Calculated properties

SiMe3Cl adsorbed on α-cristobalite SiO2(101) with 4.9 Si-CH3 per nm², coverage 0.61 per nm², intact
functional: RPA@PBEsol//r2SCAN+rVV10
remark: not checked against measurements
adsorption energy (negative if bound): -0.23 eV

bare Mo(110) surface, surface Mo atom (bonded to 10 Mo, and to F of the adsorbate; 0.1 Å above the adsorbate-free surface's top heavy atom; one of 3 alike) beside intact adsorbed HfF4, adsorbate coverage of 0.89 per nm²
functional: r2SCAN ΔSCF on r2SCAN+rVV10 geometries
remark: its lab check passed, but had no case like this
Mo 3d5/2 core-electron binding energy (CEBE) from E_F on a scale anchored to one measured line: 227.98 eV
ΔE_B(Mo 3d5/2) relative to the substrate line: 0.09 eV
Mo 3d5/2 BE shift from the substrate line (initial-state part only): 0.24 eV
final-state term of ΔE_B(Mo 3d5/2) relative to the substrate peak: -0.15 eV

single adsorbed tungsten atom on the uncovered (100) facet of c-TaN in its distorted geometry, unreacted adsorbed state
functional: GGA-PBEsol
remark: the same calculation in r2SCAN+rVV10 missed its lab check; rests on an intact structure that is metastable against reacting with the surface; a soft, vacancy-free slab, unlike the real crystal
energy required to remove the adatom from the surface to vacuum as a free atom: 5.08 eV

surface reaction CH2C(O)CHNC_ads → CH2C(CH)O_ads + CN_ads over Cu(111)
functional: harmonic transition-state theory on optB88-vdW//rev-vdW-DF2
remark: the same calculation in rev-vdW-DF2 missed its lab check on barriers
log10 of the rate constant of the forward reaction in s⁻¹ at 200 °C: 1.6
log10 of the rate constant of the forward reaction in s⁻¹ at 300 °C: 3.8
log10 of the rate constant of the forward reaction in s⁻¹ at 400 °C: 5.3
log10 of the reverse rate constant in s⁻¹ at 300 °C, per site at unit coverages: 5.6

P42/nmc tetragonal Hf0.5Zr0.5O2, Ga on 6.25% of cation sites, compensating O vacancies on 1.56% of O sites, epitaxially strained to the (111) plane of the polar phase at 0% biaxial strain, in its own lowest-energy orientation, single Hf15Zr15Ga2O63 SQS
functional: LDA
remark: not checked against measurements; the tetragonal cell is distorted, and is tetragonal only on average
theoretical E_gap (counting any defect levels): 4.15 eV

the reaction CCHCHCHCHC* + O* → CCHCHCCHC* + OH* on Rh(111)
functional: optB88-vdW//rev-vdW-DF2
remark: not checked against measurements
ΔE_rxn (species adsorbed separately): 0.54 eV

one Pt atom on free-standing monolayer 1H-MoS2 with Nb in place of one Mo, where it lands, in a periodic sheet of 81 atoms
functional: HSE06+rVV10 on r2SCAN+rVV10 geometries
HOMO energy relative to the vacuum level on the atom's side: -6.11 eV
LUMO energy relative to the vacuum level on the atom's side: -5.49 eV

gaseous RuH2Cl⁺, quintet, rearranged, cation of: chlorodihydridoruthenium
functional: r2SCAN-D4//ωB97X-D3(BJ)
remark: a ground state's spin is unsure
electronic energy of the S = 1 state relative to the S = 2 state: 0.20 eV

hydroxylated monoclinic ZrO2(-111), with 4.5 bridging OH per nm², reaction O-[C4H12NSi]* + Hf(NMe2)4 → O-Hf(NMe2)3* + [C4H12NSi]NMe2* (Hf(NMe2)4 = tetrakis(dimethylamido)hafnium) at a full inhibitor layer of bis(dimethylamino)dimethylsilane (bound by SiMe2(NMe2)2 + H* → SiC4H12N* + C2H7N; 2.3 per nm²), less one molecule per cell,, 1.33 nm² cell
functional: optB88-vdW//r2SCAN+rVV10
remark: not checked against measurements; an unconfirmed saddle
apparent activation energy relative to the separated reactants: 1.68 eV
barrier height measured from the adsorbed state: 3.64 eV

amorphous-phase InGaZnO4, Ga atom (bonded to 4 O; 3.15 Å from the defect) at interstitial H (charge +1; as a hydroxyl; nearest metals Zn at 2.5 Å, Zn at 2.5 Å, In at 2.6 Å, Zn at 2.7 Å and Ga at 3.1 Å)
functional: r²SCAN
remark: such values missed their lab check; a learned potential made the glass; includes a lasting rearrangement of the glass
NQCC C_Q for Ga-71: 18.2 MHz
quadrupole asymmetry parameter η: 0.42

L10 PtZn [P4/mmm, No. 123], single-crystalline, (110) top surface, in-plane current with I ⟂ [001], specularity parameter p = 0 at all surfaces
functional: r2SCAN + a Boltzmann size-effect model
remark: not checked against measurements; its bulk resistivity comes from a calculation that missed its lab check
ρ_film (5 nm, 295 K): 11.0 uOhm cm
ρ_film (10 nm, 295 K): 7.71 uOhm cm
ρ_film (20 nm, 295 K): 5.76 uOhm cm

α-Al2O3 [R-3c], Sb on Al's site, neutral
functional: r²SCAN
off-center displacement of Sb: 0.28 angstrom

benzotriazole adsorbed on Si(111), with one H on each top Si atom, molecular adsorption, coverage 0.87 nm⁻²
functional: RPBE-D3//r2SCAN+rVV10
remark: not checked against measurements
adsorption energy (negative if bound): -0.42 eV

gaseous BaO, name: barium monoxide
functional: ωB97M-V//ωB97X-D3(BJ)
Ba 6s component of the MO hosting the attached electron after geometry relaxation of the anion: 58 %
residual weight of the relaxed anion's extra-electron orbital after projecting out the occupied free-atom shells: 41 %
√⟨r²⟩ of the excess-electron orbital at the anion's equilibrium structure: 4.3 angstrom

bare (10-10) face of AlN, C atom (in C2H5S; bonded to 2 H, C and S) of reacted EtSH (split into C2H5S (on Al) and H (on N)), adsorbate coverage of 1.08 per nm²
functional: HSE06 ΔSCF on r2SCAN+rVV10 geometries
remark: not checked against measurements; other products may be lower
core-level C 1s binding-energy shift (relative to C bonded to 2 H, C and S in gaseous EtSH): -1.70 eV

an O vacancy near the interface of Al2O3 on 4H-SiC(0001), 0.8 Å into the amorphous Al2O3 from interface 1, the Si face, (0001), of 4H-SiC against Al2O3, at a site bonded to 1 Al + 1 Si, Fermi level at the VBM of 4H-SiC, against O2 molecules
functional: HISS
remark: one site in one model; not checked against measurements
defect formation energy E_f for q = +1: 4.41 eV